Computed values

DFT-r2SCAN predicts that the (001) surface of Ti5NbC5 in C2/m, No. 12 (top layer Ti, then TiC and, on the other side, top layer TiC, then C) has an average surface formation energy of 2.63 J m⁻² and a tensile surface stress averaged over both faces and all in-plane directions of 1.0 N/m. DFT-r2SCAN gives the (110) surface of YAl7N8 in Cm, No. 8 (top layer YAl, then N and, on the other side, top layer 2 Al, then N) an average surface formation energy of 2.50 J m⁻² and a tensile surface stress averaged over both faces and all in-plane directions of 1.2 N/m. DFT-r2SCAN predicts that the (001) surface of AgPtTeO6 in C2/c (ending in 3 O over PtTe and, on the other side, ending in Ag over 3 O) has an average surface formation energy of 0.61 J m⁻² and a tensile surface stress averaged over both faces and all in-plane directions of -0.8 N/m. DFT-r2SCAN gives the (110) surface of Sr2Ti2O5 in Imma (ending in SrO over TiO2 and, on the other side, ending in TiO over SrO, TiO2, SrO and TiO) an average surface formation energy of 1.25 J m⁻² and a tensile surface stress averaged over both faces and all in-plane directions of -0.6 N/m. DFT-r2SCAN gives the (11-20) surface of Ge3(PO4)F3 in R3 (ending in GeF over O and, on the other side, ending in F over Ge) an average surface formation energy of 0.087 J m⁻², an occupied surface-state energy relative to the VBM of 0.44 eV and a tensile surface stress averaged over both faces and all in-plane directions of -0.2 N/m. r2SCAN+rVV10 gives the (100) surface of C3H12Li2N6O7S in C2/c, No. 15 (top layer H, then O and, on the other side, top layer H, then HON) an average surface formation energy of 0.35 J m⁻², an occupied surface-state energy relative to the VBM of 0.12 eV and a tensile surface stress averaged over both faces and all in-plane directions of -0.1 N/m. DFT-r2SCAN gives the (001) surface of BaAu2Sn2 in P4/nmm, No. 129 (top layer a half layer of Ba, then Sn and, on the other side, top layer a half layer of Ba, then Au) an average surface formation energy of 0.89 J m⁻² and a tensile surface stress averaged over both faces and all in-plane directions of -0.3 N/m. DFT-r2SCAN predicts that the (111) surface of Sr11In3Al4 in Fm-3m, No. 225 (top layer Sr, then Al and, on the other side, top layer Al, then 3 Sr) has an average surface formation energy of 0.48 J m⁻² and a tensile surface stress averaged over both faces and all in-plane directions of 0.6 N/m. r2SCAN+rVV10 gives the (001) surface of Ba2LaGeSe5 in Cmc21, No. 36 (top layer a half layer of Ba, then Se) an average surface formation energy of 0.72 J m⁻² and a tensile surface stress averaged over both faces and all in-plane directions of 0.0 N/m. DFT-r2SCAN gives the (111) surface of YMgNi4 in F-43m (ending in Ni over Y and, on the other side, ending in Mg over 3 Ni) an average surface formation energy of 1.90 J m⁻² and a tensile surface stress averaged over both faces and all in-plane directions of 2.3 N/m. r2SCAN+rVV10 gives the (110) surface of La5Si2P2 in Cmce (ending in La over La and Si and, on the other side, ending in La over Si) an average surface formation energy of 1.18 J m⁻² and a tensile surface stress averaged over both faces and all in-plane directions of 1.4 N/m. DFT-r2SCAN predicts that the (110) surface of La5Si2BO13 in Pm, No. 6 (top layer La, then 3 O) has an average surface formation energy of 1.23 J m⁻² and a tensile surface stress averaged over both faces and all in-plane directions of -0.8 N/m. DFT-r2SCAN gives the (110) surface of pyrite-type zinc diselenide in Pa-3, No. 205 (top layer ZnSe2 (out of Zn2Se2), then Se and, on the other side, top layer Se, then Zn (out of Zn2Se2) and Se) an average surface formation energy of 0.36 J m⁻² and a tensile surface stress averaged over both faces and all in-plane directions of 0.6 N/m. DFT-r2SCAN gives the (111) surface of LaCu2O4 in C2/c, No. 15 (top layer Cu, then O and, on the other side, top layer O, then LaO) an average surface formation energy of 1.07 J m⁻², an occupied surface-state energy relative to the VBM of 0.25 eV and a tensile surface stress averaged over both faces and all in-plane directions of 1.3 N/m. DFT-r2SCAN gives the (10-11) surface of C14 TiZn2 (top layer 2 Zn, then Zn and, on the other side, top layer Ti, then TiZn) an average surface formation energy of 1.83 J m⁻² and a tensile surface stress averaged over both faces and all in-plane directions of 1.5 N/m. r2SCAN+rVV10 gives the (10-11) surface of Y8P3Te4S in R-3m, No. 166 (top layer a half layer of Y, then 2 Y and P2Te2 and, on the other side, top layer a half layer of Y, then PTe2S) an average surface formation energy of 1.50 J m⁻² and a tensile surface stress averaged over both faces and all in-plane directions of 0.4 N/m. DFT-r2SCAN gives the (110) surface of YRu4B4 in I41/acd, No. 142 (top layer RuB, then Y and, on the other side, top layer B, then Ru) an average surface formation energy of 2.47 J m⁻² and a tensile surface stress averaged over both faces and all in-plane directions of 1.4 N/m. DFT-r2SCAN gives the (111) surface of ErCoC2 in Amm2 (ending in C over C and Er and, on the other side, ending in Co over Er) an average surface formation energy of 1.75 J m⁻² and a tensile surface stress averaged over both faces and all in-plane directions of 0.3 N/m. DFT-r2SCAN predicts that the (0001) surface of Fe2Co3Ge in P-3m1, No. 164 (top layer Co, then Fe and, on the other side, top layer Ge, then Co) has an average surface formation energy of 2.17 J m⁻² and a tensile surface stress averaged over both faces and all in-plane directions of 2.5 N/m. r2SCAN+rVV10 gives the (30-1) surface of CdZnTe2 in Cm (ending in ZnTe (out of CdZnTe2) over CdZnTe2 and, on the other side, ending in CdTe (out of CdZnTe2) over CdZnTe2) an average surface formation energy of 0.49 J m⁻², an occupied surface-state energy relative to the VBM of 0.34 eV and a tensile surface stress averaged over both faces and all in-plane directions of 0.1 N/m. DFT-r2SCAN predicts that the (100) surface of Heusler Co2FeSi (top layer 2 Co, then FeSi and, on the other side, top layer FeSi, then 2 Co) has an average surface formation energy of 2.90 J m⁻² and a tensile surface stress averaged over both faces and all in-plane directions of 3.9 N/m. r2SCAN+rVV10 gives the (11-20) surface of Tb6FeSb2 in P-62m, No. 189 (top layer Tb, then 2 Tb and, on the other side, top layer 2 Tb, then FeSb2) an average surface formation energy of 1.12 J m⁻² and a tensile surface stress averaged over both faces and all in-plane directions of 1.0 N/m. r2SCAN+rVV10 predicts that the (110) surface of Sr5Al2As6 in Pbam (ending in half a plane of Sr over Al and, on the other side, ending in half a plane of Sr over As) has an average surface formation energy of 0.81 J m⁻², an occupied surface-state energy relative to the VBM of 0.28 eV and a tensile surface stress averaged over both faces and all in-plane directions of 0.6 N/m. DFT-r2SCAN gives the (0001) surface of Fe6Al2B in P-62m, No. 189 (top layer Fe3Al2, then Fe3B and, on the other side, top layer Fe3B, then Fe3Al2) an average surface formation energy of 2.40 J m⁻² and a tensile surface stress averaged over both faces and all in-plane directions of 1.2 N/m. DFT-r2SCAN gives the (110) surface of YZn12 in I4/mmm, No. 139 (top layer a half layer of Zn, then 2 Zn and 2 Zn and, on the other side, top layer a half layer of Zn, then 2 Zn and YZn2) an average surface formation energy of 1.29 J m⁻² and a tensile surface stress averaged over both faces and all in-plane directions of 1.5 N/m. DFT-r2SCAN gives the (100) surface of PtAlSi in F-43m, No. 216 (top layer AlSi, then Pt and, on the other side, top layer Pt, then AlSi) an average surface formation energy of 1.98 J m⁻² and a tensile surface stress averaged over both faces and all in-plane directions of 0.9 N/m. DFT-r2SCAN gives the (101) surface of YFeCoB2 in I-4m2 (ending in B over Co and, on the other side, ending in B over Fe) an average surface formation energy of 2.70 J m⁻² and a tensile surface stress averaged over both faces and all in-plane directions of 1.1 N/m. DFT-r2SCAN predicts that the (011) surface of RhZn5 in Immm (ending in half a plane of Zn over Zn and Zn and, on the other side, ending in half a plane of Zn over Zn and Rh) has an average surface formation energy of 1.16 J m⁻² and a tensile surface stress averaged over both faces and all in-plane directions of 1.9 N/m. DFT-r2SCAN predicts that the (110) surface of MgInCr4Se8 in F-43m, No. 216 (top layer a half layer of Se, then Cr, Cr, 2 Se and MgInCr2Se4 and, on the other side, top layer a half layer of Se, then MgInCr2Se4, 2 Se and Cr) has an average surface formation energy of 0.70 J m⁻² and a tensile surface stress averaged over both faces and all in-plane directions of 0.5 N/m. DFT-r2SCAN predicts that the (001) surface of Mg3Pd4Ga in I4/mmm, No. 139 (top layer 2 Pd, then MgGa and, on the other side, top layer 2 Mg, then 2 Pd) has an average surface formation energy of 1.54 J m⁻² and a tensile surface stress averaged over both faces and all in-plane directions of 1.3 N/m. DFT-r2SCAN predicts that the (101) surface of Mg2CdZnS4 in I-42m, No. 121 (top layer a half layer of Mg, then S) has an average surface formation energy of 0.83 J m⁻², an occupied surface-state energy relative to the VBM of 0.32 eV and a tensile surface stress averaged over both faces and all in-plane directions of 0.5 N/m. DFT-r2SCAN gives the (021) surface of CuNiS2 in Cmc21, No. 36 (top layer S, then Cu and, on the other side, top layer Cu, then S) an average surface formation energy of 0.55 J m⁻² and a tensile surface stress averaged over both faces and all in-plane directions of 0.0 N/m.